Calculated properties

[SCAN] La-Pt-In compound La2Pt2In (P4/mbm): DOS near E_F (about ±0.4 eV) = 0.602 states/eV per atom
[DFT (LDA)] Rh4SiP (R-3m), C_{P} defect, 1 in 4: DOS near E_F (about ±0.4 eV) = 0.554 states/eV per atom
[DFT-PBEsol] Sc-Cu-Ga compound Sc3Cu2Ga9 (Immm): DOS near E_F (about ±0.4 eV) = 0.340 states/eV per atom
[DFT-PBEsol] Mg-Rh-Al compound MgRh2Al (Fm-3m) (remark: doubtful): DOS near E_F (about ±0.4 eV) = 0.347 states/eV per atom
[MS-B86bl] V8Ga4BC3 (R3m): DOS near E_F (about ±0.4 eV) = 0.515 states/eV per atom
[DFT-PBEsol] Mg2Ir5B2As (P4/mbm), F_{B} defect, 1 in 12: DOS near E_F (about ±0.4 eV) = 0.304 states/eV per atom
[rMS-RPBEl] Ni6SiSb (P4/mmm), Sn_{Si} defect, 1 in 4: DOS near E_F (about ±0.4 eV) = 0.661 states/eV per atom
[DFT-PBEsol] Nb3V8Al (P3m1), Ta substituting for V (site 2 of 4), 1 in 24: DOS near E_F (about ±0.4 eV) = 1.099 states/eV per atom
[r²SCAN+rVV10] Ba3Nb2TiO9 (P-3m1), neutral Nb vacancy, 30-atom cell: DOS near E_F (about ±0.4 eV) = 0.488 states/eV per atom
[GFN1-xTB (tight binding)] SnGe5C2 (P1): DOS near E_F (about ±0.4 eV) = 0.061 states/eV per atom
[HISS] barium gold germanide (BaAuGe) (P63/mmc), Au_{Ge}^{0} defect, 24-atom cell: DOS near E_F (about ±0.4 eV) = 0.498 states/eV per atom
[DFT-r2SCAN] layered perovskite Sr2VO4, Mn_{V} defect, 1 in 5: DOS near E_F (about ±0.4 eV) = 0.200 states/eV per atom, spin polarisation near the Fermi level = 84.92 %, net spin magnetic moment per cell = 6.924 μ_B, largest single-site spin moment (m_max) = 2.566 μ_B
[DFT-HSE06] Ta-Nb-Cu-Al compound TaNbCu3Al3 (P4mm), V_{Cu}^{0} defect (next to 4 Al, 4 Cu and 4 Nb), 32-atom cell: DOS near E_F (about ±0.4 eV) = 0.388 states/eV per atom
[DFT-HSE06] Pd7Au6Sn3 (P4/mmm), neutral Au-on-Sn antisite (next to 4 Au and 8 Pd), 32-atom cell: DOS near E_F (about ±0.4 eV) = 0.248 states/eV per atom
[DFT-HSE06] Be17Hf2 (R-3m), Ti substituting for Hf, 1 in 4: DOS near E_F (about ±0.4 eV) = 0.138 states/eV per atom
[DFT-HSE06] Ga2Al4N3As3 (P3m1): DOS near E_F (about ±0.4 eV) = 0.047 states/eV per atom